Calculated properties

Zn<sub>5</sub>Ag<sub>2</sub>Ir (space group No. 139) by DFT-r2SCAN -> shear modulus 47.7 GPa, Young's modulus 128 GPa, Poisson ratio 0.34, density 10.5 g/cm³, hydrostatic bulk modulus 130 GPa, universal anisotropy index 1.4
BeZnS<sub>2</sub> (space group No. 122) by DFT-r2SCAN -> shear modulus 50.1 GPa, Young's modulus 126 GPa, Poisson ratio 0.26, density 3.42 g/cm³, hydrostatic bulk modulus 87.5 GPa, universal anisotropy index 0.58
Pt2AgGe4 (space group C2/m) by DFT-r2SCAN -> shear modulus 18.9 GPa, Young's modulus 53.5 GPa, Poisson ratio 0.41, density 10.1 g/cm³, hydrostatic bulk modulus 101 GPa, universal anisotropy index 2.8
PdSr<sub>2</sub>Ba<sub>3</sub> (space group No. 71) by DFT-r2SCAN -> shear modulus 6.8 GPa, Young's modulus 17.2 GPa, Poisson ratio 0.27, density 3.58 g/cm³, hydrostatic bulk modulus 12.3 GPa, universal anisotropy index 1.2
Nb3Mo2 (space group I4/mmm) by DFT-r2SCAN -> shear modulus 63.9 GPa, Young's modulus 174 GPa, Poisson ratio 0.36, density 9.23 g/cm³, hydrostatic bulk modulus 213 GPa, universal anisotropy index 1.4
Ba3Ga2Ge4O14 (space group P321) by DFT-r2SCAN -> shear modulus 52.7 GPa, Young's modulus 137 GPa, Poisson ratio 0.29, density 5.50 g/cm³, hydrostatic bulk modulus 111 GPa, universal anisotropy index 0.24
Pd6Cu5Te (space group Immm) by DFT-r2SCAN -> shear modulus 43.8 GPa, Young's modulus 120 GPa, Poisson ratio 0.37, density 10.6 g/cm³, hydrostatic bulk modulus 158 GPa, universal anisotropy index 3.2
ordered Hf<sub>2</sub>CTe<sub>0.5</sub>S<sub>0.5</sub> (space group No. 187) by DFT-r2SCAN -> shear modulus 116 GPa, Young's modulus 281 GPa, Poisson ratio 0.21, density 11.5 g/cm³, hydrostatic bulk modulus 164 GPa, universal anisotropy index 0.04